Simulation summary

Within PET-OMat-S+D3(BJ) (machine-learned potential), Ga2AlInP3As in Cm is found to have a volume of 22.1 Å³ per atom. Within GGA-PBEsol, monoclinic RuCo2Ni2 in C2/m, no. 12 is found to have a formation energy of 0.10 eV per atom. a monoclinic PbCdSn2Te4(010) slab in C2/m, no. 12 (d_slab = 11.1 Å) was studied in r²SCAN, where its mean distance to the nearest neighbour equals 2.932 Å, its distance between the film's outermost nuclei equals 9.257 Å and its shortest distance between two atoms equals 2.756 Å. The (110) surface of Ti2MnIn in P4/mmm (8.5 Å film) was studied in r²SCAN, where its mean distance to the nearest neighbour equals 2.577 Å, its distance between the film's outermost nuclei equals 7.022 Å and its shortest distance between two atoms equals 2.350 Å. Substitutional As on the Sn site in tetragonal rutile tin(IV) oxide (1 in every 8 substituted) was studied in HSE (remark: doubtful: it includes the strain energy of another functional's geometry), where its substitution energy equals 3.18 eV. As substituting for V in A15 V3Au in Pm-3n (1 in 24) was studied in r²SCAN+SOC, where its density of states within about 0.4 eV of the Fermi level equals 1.215 states/eV per atom. The neutral H interstitial in trigonal NaSrLaBr6 in P3, no. 143 (periodic cell with 27 atoms) was studied in HSE, where its calculated gap between filled and empty levels equals 2.638 eV and its net spin moment of the cell equals 1 μB. Within DFT-LDA, a trigonal Ca2RuZn6(0001) slab in P-3m1, no. 164 (d_slab = 17.4 Å) is found to have a work function of 3.38 eV.